Computed values

At the transition-state theory on ωB97M-V//r2SCAN+rVV10 level, the reaction O-[C3H9Si]* + Mn(iPr-amd)2 → O-Mn(iPr-amd)* + [C3H9Si]iPr-amd (Mn(iPr-amd)2 = bis(N,N'-diisopropylacetamidinato)manganese) at a full inhibitor layer of (dimethylamino)trimethylsilane (bound by SiMe3(NMe2) + H* → SiC3H9* + C2H7N; 2.8 per nm²) on amorphous SiO₂ surface with an OH density of 4.1 nm⁻² (1.45 nm² supercell, gas pressure 10 Pa) (remark: not checked against measurements; a higher saddle may lie on the way; an unconfirmed saddle; one patch of a glass that a learned potential made; the slab has a lower form; with estimated vibrations) shows a log10 of the rate constant of the reaction from the adsorbed state in s⁻¹ (250 °C) of -21.5.

At the transition-state theory on rev-vdW-DF2//r2SCAN+rVV10 level, the reaction O-H* + SiMe3(NMe2) → O-SiMe3* + HNMe2 (SiMe3(NMe2) = (dimethylamino)trimethylsilane) on amorphous Ta₂O₅ surface with an OH density of 4.7 nm⁻² (1.27 nm² supercell, gas pressure 10 Pa) (remark: this method missed its lab check on sticking probabilities; a lower path may exist; one patch of a glass that a learned potential made; the slab has a lower form) shows a log10 of the rate constant of the reaction from the adsorbed state in s⁻¹ (250 °C) of 8.2, a log10 of the reverse rate constant in s⁻¹ (250 °C) of 2.1 and a log10 of the reaction probability per collision (250 °C) of -2.8.

At the transition-state theory on ωB97M-V//r2SCAN+rVV10 level, the reaction O-H* + Hf(OiPr)4 → O-Hf(OiPr)3* + iPrOH (Hf(OiPr)4 = tetraisopropoxohafnium) at a full inhibitor layer of (dimethylamino)trimethylsilane (bound by SiMe3(NMe2) + H* → SiC3H9* + C2H7N; 2.5 per nm²), less one molecule per cell, on amorphous HfO₂ surface with an OH density of 6.7 nm⁻² (1.19 nm² supercell, gas pressure 10 Pa) (remark: not checked against measurements; one patch of a glass that a learned potential made; with estimated vibrations) shows a log10 of the rate constant of the reaction from the adsorbed state in s⁻¹ (250 °C) of 9.8.

According to transition-state theory on optB88-vdW//r2SCAN+rVV10, the reaction Ru(EtCp)(dmpd) → Ru(EtCp)* + dmpd* (Ru(EtCp)(dmpd) = (2,4-dimethylpentadienyl)(ethylcyclopentadienyl)ruthenium) on clean Mo(110) surface (1.12 nm² supercell, gas pressure 10 Pa) (remark: r2SCAN+rVV10 missed its lab check on sticking probabilities; a higher saddle may lie on the way; crowded by its periodic images; the adsorbed molecule has a nearly broken bond; with estimated vibrations) has a log10 of the rate constant of the reaction from the adsorbed state in s⁻¹ (250 °C) of 3.9.

At the transition-state theory on rev-vdW-DF2//r2SCAN+rVV10 level, the reaction Hf(NMe2)4 → Hf(NMe2)3* + NMe2* (Hf(NMe2)4 = tetrakis(dimethylamido)hafnium) at a full inhibitor layer of imidazole (bound by imidazole → C3H3N2* + ½ H2; 6.1 per nm²), less one molecule per cell, on clean W(110) surface (1.48 nm² supercell, gas pressure 10 Pa) (remark: not checked against measurements; the inhibitors move aside, over an unknown barrier; with estimated vibrations) shows a log10 of the rate constant of the reaction from the adsorbed state in s⁻¹ (250 °C) of -18.9.

At the transition-state theory on rev-vdW-DF2//r2SCAN+rVV10 level, the reaction O-H* + Mo(MeCp)(CO)2(NO) → O-Mo(CO)2(NO)* + MeCpH (Mo(MeCp)(CO)2(NO) = dicarbonyl(methylcyclopentadienyl)(nitrosyl)molybdenum) on amorphous MoO₃ slab with a surface OH density of 4.1 per nm², modeling the native oxide on molybdenum (1.46 nm² supercell, gas pressure 10 Pa) (remark: this method missed its lab check on sticking probabilities; a higher saddle may lie on the way; a lower path may exist; a spin crossing wasn't calculated; one patch of a glass that a learned potential made; with estimated vibrations) shows a log10 of the rate constant of the reaction from the adsorbed state in s⁻¹ (250 °C) of 0.0.

At the transition-state theory on optB88-vdW//r2SCAN+rVV10 level, the reaction [C6H6N]* + Hf(MeCp)2Me2 → Me* + [C6H6N]Hf(MeCp)2Me* (Hf(MeCp)2Me2 = dimethylbis(methylcyclopentadienyl)hafnium) at a full inhibitor layer of aniline (bound by aniline → C6H6N* + ½ H2; 1.9 per nm²), less one molecule per cell, on clean Ru(0001) surface (1.57 nm² supercell, gas pressure 10 Pa) (remark: not checked against measurements; from a constrained structure, not a true saddle; the true top may be higher; with estimated vibrations) shows a log10 of the rate constant of the reaction from the adsorbed state in s⁻¹ (250 °C) of 9.1.

At the transition-state theory on rev-vdW-DF2//r2SCAN+rVV10 level, the reaction Mo(CO)6 → Mo(CO)5* + CO* at a full inhibitor layer of butanethiol (bound by BuSH → C4H9S* + ½ H2; 5.6 per nm²) on clean (100)-oriented TiN surface (1.78 nm² supercell, gas pressure 10 Pa) (remark: not checked against measurements; from a constrained structure, not a true saddle; its electronic state is in doubt; the reference layer relaxed to a lower form; with estimated vibrations) shows a log10 of the rate constant of the reaction from the adsorbed state in s⁻¹ (250 °C) of -40.8.

According to transition-state theory on rev-vdW-DF2//r2SCAN+rVV10, the reaction Hf(NMe2)4 → C8H23HfN4* + H* (by C-H scission; Hf(NMe2)4 = tetrakis(dimethylamido)hafnium) at a full inhibitor layer of octylphosphonic acid (bound by OctPO3H2 → PC8H18O3* + ½ H2; 5.4 per nm²), less one molecule per cell, on clean Cu(111) surface (1.48 nm² supercell, gas pressure 10 Pa) (remark: not checked against measurements; from a constrained structure, not a true saddle; the inhibitors move aside, over an unknown barrier; the reference layer relaxed to a lower form; with estimated vibrations) has a log10 of the rate constant of the reaction from the adsorbed state in s⁻¹ (250 °C) of -38.9.

At the transition-state theory on HSE06-D3(BJ)//r2SCAN+rVV10 level, the reaction MoO2(acac)* + H2 → MoHO(OH)(acac)* on amorphous Si3N4 with 4.3 NH2 and 4.3 NH per nm², carrying the product of N-H* + MoO2(acac)2 → N-MoO2(acac)* + Hacac (2.33 nm² cell, gas at 10 Pa) (remark: not checked against measurements; its edge-sharing tetrahedra may be unusually reactive; one patch of a glass that a learned potential made; the precursor's own reaction is doubtful; the reference surface relaxed to a lower form; the slab has a lower form; with estimated vibrations) shows a log10 of the rate constant of the reaction from the adsorbed state in s⁻¹ (250 °C) of -5.4.

According to transition-state theory on ωB97M-V//r2SCAN+rVV10, the reaction O-H* + MoO2Cl2 → O-MoO2Cl* + HCl at a full inhibitor layer of octylphosphonic acid (bound by OctPO3H2 → OctPO3H2*; 4.5 per nm²) on amorphous Al₂O₃ surface with an OH density of 7.2 nm⁻² (1.11 nm² supercell, gas pressure 10 Pa) (remark: not checked against measurements; an unconfirmed saddle; one patch of a glass that a learned potential made; the reference layer relaxed to a lower form; the slab has a lower form; with estimated vibrations) has a log10 of the rate constant of the reaction from the adsorbed state in s⁻¹ (400 °C) of -3.3.

At the transition-state theory on HSE06-D3(BJ)//r2SCAN+rVV10 level, the reaction O-H* + Mo(cht)(CO)3 → O-Mo(CO)3(cht·H)* (Mo(cht)(CO)3 = tricarbonyl(cycloheptatriene)molybdenum) on wurtzite CoO(0001) with 5.7 bridging OH per nm² (a model of cobalt's native oxide) (1.40 nm² cell, gas at 10 Pa) (remark: r2SCAN+rVV10 missed its lab check on sticking probabilities; includes a rearrangement of the surface; the adsorbed molecule has a nearly broken bond; with estimated vibrations) shows a log10 of the rate constant of the reaction from the adsorbed state in s⁻¹ (250 °C) of -3.2.